1. tetragonal AlFe2Rh2SiTi2 (P-4m2): PBEsol lowest optical phonon at the zone centre (negative if imaginary) 143.8 cm⁻¹
2. rhombohedral F6MoSb (R-3): PBEsol+DMFT largest lasting moment of a d shell in the paramagnet 2.884 μB, largest instantaneous moment of a d shell 2.975 μB
3. monoclinic CoF5Lu (C2/c): HSE06 volume 14 Å³ per atom
4. tetragonal Au5Ta (P4/mmm), +1.5% uniaxial deformation along [100]: r2SCAN lattice constant c 11.98 Å, density 18.36 g/cm³, mean distance to the nearest neighbour 2.877 Å, shortest distance from Au to its first shell of neighbours 2.853 Å, longest distance from Au to its first shell of neighbours 2.993 Å, mean transverse strain -0.574 %
5. trigonal MoSe4Te2V2 (P3m1): r2SCAN+rVV10 net magnetic moment 0.2 μB per atom
6. tetragonal AlCoNbNi (P42/mmc): MS-B86bl (remark: doubtful) largest spin moment on one atom 1.261 μB
7. tetragonal MoO2, +1.5% (110) biaxial strain: LDA largest spin moment on one atom 0.000 μB
8. GaSCl (Amm2), -0.75% biaxial strain in the (001) plane: HSE06+D3 mean electron effective mass 0.33 electron masses